First-principles data

[AMSET (r2SCAN's bands fitted to HSE06's, with spin-orbit coupling)] Be2GeO4 [P-1, no. 2], temperature: 300, bands: hse06, carriers: electrons, doping: 19: Seebeck coefficient with 10¹⁹ electrons per cm³ at 300 K by AMSET = -184 μV/K, peak power factor with electrons at 300 K by AMSET = 3.7 μW/(cm K²), peak figure of merit with electrons at 300 K for an assumed lattice = 0.10